Simulation summary

C (space group No. 227), I at a substitutional site (I$_\text{C}$), q = +1 by DFT-HSE06 (remark: from a small supercell, whose images affect the defect strongly; the force constants are rough) -> I–C bond-stretching stiffness for each of the 3 C atoms closest to I 24.7 eV/Å², I–C stretching force constant for the 4th nearest C atom 18.5 eV/Å²